Crystal  Space group  Case  Theory  Remark  Result
CdMnTe<sub>2</sub> (11-20)  P-3m1  4.1 Å slab  PBEsol  -  magnetization M 1.2 μB/atom
Al<sub>3</sub>SbP<sub>2</sub>  Cc  neutral V<sub>Sb</sub> defect, calculated in a cell of 36 atoms  HSEsol  doubtful  total spin moment m<sub>s</sub> of the cell 0.000 Bohr magnetons; max. atomic spin moment m<sub>s</sub> 0.000 Bohr magnetons
Ga3Al3P5As  P1  neutral P vacancy (site 2 of 5), 24-atom cell  PBE  -  mean outward relaxation of the nearest neighbours around the defect -0.129 angstrom; greatest distance moved by any host atom 0.435 angstrom
bulk Janus 3R-MoSeS  -  -  PBE+D3(BJ)  -  ρ 6.258 g/cm3; mean nearest-neighbour distance 2.444 angstrom; a 3.216 angstrom; unit-cell edge length c 18.39 angstrom; average distance from S to its 3 nearest neighbors 2.403 angstrom; average distance from Se to its 3 nearest neighbors 2.526 angstrom
YGaAl<sub>2</sub>N<sub>4</sub>  C2/m  -  PBEsol  -  formation energy -1.1 eV per atom
LiCo<sub>2</sub>O<sub>4</sub>  Imma  Cu<sub>Li</sub> defect, substitution level 1/4  HSE06  -  total spin moment m<sub>s</sub> of the cell 0.000 Bohr magnetons; max. atomic spin moment m<sub>s</sub> 2.972 Bohr magnetons
SnPbGe<sub>2</sub>  Pmm2  In<sub>Sn</sub> defect, 25% In-doped  PBEsol  -  DOS near E<sub>F</sub> (about ±0.4 eV) 0.240 states/eV per atom
ZrTiO<sub>4</sub>  Pmc2<sub>1</sub>  neutral V<sub>Ti</sub> defect, 24 atoms per supercell, pure elements as reference  PBE  -  defect formation energy 15.5 eV